First-principles data

| compound | symmetry | case | theory | remark | specific surface energy [J/m^2] |
|---|---|---|---|---|---|
| InGaAsBi | #160 | (11-20) slab, 11.0 Å film | PET-OMAD-S (machine-learned potential) | - | 0.4 |
| Al2InGa3Sb6 | P31m | (10-10) surface, 6.6 Å film | PW91 | doubtful: it includes the strain energy of another functional's geometry | 0.5 |